Formula; Case; Method; Remark; Result
a-SiO2 with OH:Si = 1:6 (Si36O75H6 cell); one NO molecule, most stable site in a single supercell, center 3.19 Å from the nearest unperturbed host atom, shortest guest–host distance d(N–O) = 2.99 Å, static; r2SCAN+rVV10; "the glass is a bond-switching model; the search can miss sites where the gas takes an electron or reacts"; "maximum guest harmonic frequency in the frozen-host approximation 1990 cm-1; 2nd highest harmonic normal-mode frequency of the gas species with the glass network fixed 130 cm-1; 3rd highest guest harmonic frequency in the frozen-host approximation 70 cm-1; 4th highest guest harmonic frequency in the frozen-host approximation 50 cm-1; 5th highest guest harmonic frequency in the frozen-host approximation 50 cm-1"
low-k organosilicate glass (SiCOH) with a 1:3 CH3:Si ratio (Si30C10O55H30 supercell); one NH3 molecule, at the saddle point for passage through one cell's bottleneck, whose centre lies 1.11 Å from the closest atom of the undistorted glass network, closest approach 2.08 Å between H and H; r2SCAN+rVV10; "the glass is a bond-switching model; a lower path may be missing; the top is approximate, as no saddle converged"; "7th highest guest harmonic frequency in the frozen-host approximation 360 cm-1; 8th highest guest harmonic frequency in the frozen-host approximation 320 cm-1; 9th highest guest harmonic frequency in the frozen-host approximation 210 cm-1; 10th highest guest harmonic frequency in the frozen-host approximation 180 cm-1; 11th highest guest harmonic frequency in the frozen-host approximation 140 cm-1"
Ta3N5 in the amorphous state; one Ar atom, at one cell's bottleneck, in a ring of 5 Ta and 5 N atoms, centred 1.68 Å from the nearest atom of the undisturbed glass, closest contact Ar to N 2.50 Å, at the transition state; r2SCAN+rVV10; "a learned potential made the glass; bonds of the glass change; a lower path may be missing"; "maximum guest harmonic frequency in the frozen-host approximation 320 cm-1; 2nd highest harmonic normal-mode frequency of the gas species with the glass network fixed 300 cm-1"
GeS2 in the amorphous state; one CH4 molecule, saddle-point configuration at one amorphous cell's bottleneck, nearest atom 2.3 Å from the bottleneck center in the gas-free matrix, minimum penetrant–matrix distance H–S 2.63 Å; r2SCAN+rVV10; "a learned potential made the glass; the top is approximate, as no saddle converged"; "maximum guest harmonic frequency in the frozen-host approximation 3160 cm-1; 2nd highest harmonic normal-mode frequency of the gas species with the glass network fixed 3130 cm-1; 3rd highest guest harmonic frequency in the frozen-host approximation 3130 cm-1; 4th highest guest harmonic frequency in the frozen-host approximation 3010 cm-1; 5th highest guest harmonic frequency in the frozen-host approximation 1530 cm-1; 6th highest guest harmonic frequency in the frozen-host approximation 1520 cm-1"
GeO2 in the amorphous state; one H2 molecule, most stable site in a single supercell, center 2.91 Å from the nearest unperturbed host atom, shortest guest–host distance d(H–O) = 2.69 Å, static; r2SCAN+rVV10; a learned potential made the glass; "maximum guest harmonic frequency in the frozen-host approximation 4340 cm-1; 2nd highest harmonic normal-mode frequency of the gas species with the glass network fixed 400 cm-1; 3rd highest guest harmonic frequency in the frozen-host approximation 260 cm-1; 4th highest guest harmonic frequency in the frozen-host approximation 200 cm-1; 5th highest guest harmonic frequency in the frozen-host approximation 150 cm-1"
GeSe2 in the amorphous state; one HF molecule, most stable site in a single supercell, center 3.08 Å from the nearest unperturbed host atom, shortest guest–host distance d(H–Se) = 2.29 Å, static; r2SCAN+rVV10; a learned potential made the glass; "maximum guest harmonic frequency in the frozen-host approximation 3480 cm-1; 2nd highest harmonic normal-mode frequency of the gas species with the glass network fixed 560 cm-1; 3rd highest guest harmonic frequency in the frozen-host approximation 520 cm-1; 4th highest guest harmonic frequency in the frozen-host approximation 140 cm-1; 5th highest guest harmonic frequency in the frozen-host approximation 100 cm-1; 6th highest guest harmonic frequency in the frozen-host approximation 50 cm-1"
amorphous Zr2Al2O7; one triplet O2 molecule, at one cell's lowest site, centred 2.23 Å from the nearest atom of the undisturbed glass, closest contact O to O 2.29 Å, at rest; r2SCAN+rVV10; "a learned potential made the glass; bonds of the glass change; the search can miss sites where the gas takes an electron or reacts"; "maximum guest harmonic frequency in the frozen-host approximation 1390 cm-1; 2nd highest harmonic normal-mode frequency of the gas species with the glass network fixed 290 cm-1; 3rd highest guest harmonic frequency in the frozen-host approximation 250 cm-1; 4th highest guest harmonic frequency in the frozen-host approximation 240 cm-1; 5th highest guest harmonic frequency in the frozen-host approximation 170 cm-1; 6th highest guest harmonic frequency in the frozen-host approximation 160 cm-1"
MgSiO3 in the amorphous state; one H2O molecule, most stable site in a single supercell, center 2.22 Å from the nearest unperturbed host atom, shortest guest–host distance d(H–O) = 1.68 Å, static; r2SCAN+rVV10; "a learned potential made the glass; for the intact gas, which may also react with the glass"; "maximum guest harmonic frequency in the frozen-host approximation 3540 cm-1; 2nd highest harmonic normal-mode frequency of the gas species with the glass network fixed 3450 cm-1; 3rd highest guest harmonic frequency in the frozen-host approximation 1650 cm-1; 4th highest guest harmonic frequency in the frozen-host approximation 770 cm-1; 5th highest guest harmonic frequency in the frozen-host approximation 650 cm-1; 6th highest guest harmonic frequency in the frozen-host approximation 580 cm-1"
amorphous SiOₓ with x = 1.75 (modelled as Si40O70); one HF molecule, at one cell's lowest site, centred 2.57 Å from the nearest atom of the undisturbed glass, closest contact H to O 1.64 Å, at rest; r2SCAN+rVV10; the glass is a bond-switching model; "maximum guest harmonic frequency in the frozen-host approximation 3390 cm-1; 2nd highest harmonic normal-mode frequency of the gas species with the glass network fixed 810 cm-1; 3rd highest guest harmonic frequency in the frozen-host approximation 700 cm-1; 4th highest guest harmonic frequency in the frozen-host approximation 230 cm-1; 5th highest guest harmonic frequency in the frozen-host approximation 150 cm-1; 6th highest guest harmonic frequency in the frozen-host approximation 100 cm-1"
As2Se3 in the amorphous state; one NO molecule, saddle-point configuration at one amorphous cell's bottleneck, nearest atom 1.83 Å from the bottleneck center in the gas-free matrix, minimum penetrant–matrix distance N–Se 2.56 Å; r2SCAN+rVV10; "a learned potential made the glass; the search can miss sites where the gas takes an electron or reacts; a lower path may be missing"; "maximum guest harmonic frequency in the frozen-host approximation 1740 cm-1; 2nd highest harmonic normal-mode frequency of the gas species with the glass network fixed 340 cm-1; 3rd highest guest harmonic frequency in the frozen-host approximation 210 cm-1; 4th highest guest harmonic frequency in the frozen-host approximation 140 cm-1; 5th highest guest harmonic frequency in the frozen-host approximation 80 cm-1"
Al2SiO5 in the amorphous state; one Kr atom, most stable site in a single supercell, center 2.47 Å from the nearest unperturbed host atom, shortest guest–host distance d(Kr–O) = 2.85 Å, static; r2SCAN+rVV10; "a learned potential made the glass; bonds of the glass change; counted from a lower form of the glass"; "maximum guest harmonic frequency in the frozen-host approximation 170 cm-1; 2nd highest harmonic normal-mode frequency of the gas species with the glass network fixed 110 cm-1; 3rd highest guest harmonic frequency in the frozen-host approximation 80 cm-1"
amorphous ZnSnO3; one H2O molecule, at one cell's bottleneck, in a ring of 3 Sn, 2 Zn and 5 O atoms, centred 1.67 Å from the nearest atom of the undisturbed glass, closest contact H to O 1.27 Å, at the transition state; r2SCAN+rVV10; "a learned potential made the glass; bonds of the glass change; for the intact gas, which may also react with the glass"; "7th highest guest harmonic frequency in the frozen-host approximation 580 cm-1; 8th highest guest harmonic frequency in the frozen-host approximation 360 cm-1"